Calculated properties

Ti3Ir2AlO (Fd-3m, no. 227), (211) face by GGA-PBEsol -> surface energy γ 2.4 J/m^2
Nb2S (Cmcm), (021) surface by r²SCAN+D4 -> surface energy γ 1.9 J/m^2
iron vanadate-I, (01-1) face by r²SCAN+U+rVV10 -> surface energy γ 0.6 J/m^2
Ca2CoTaO6 (P21/c, no. 14), (010) face, NM calculation by r²SCAN -> surface energy γ 1.7 J/m^2
lead metaborate (Pbcn, no. 60), (001) face by r²SCAN -> surface energy γ 0.2 J/m^2
BaAlSi (P-6m2), (10-12) surface by r²SCAN -> surface energy γ 0.9 J/m^2
Zr4ON (I41md, no. 109), (101) face by r²SCAN -> surface energy γ 1.7 J/m^2
LuSc22MoSe24S24 (P1), (010) surface by r²SCAN -> surface energy γ 0.3 J/m^2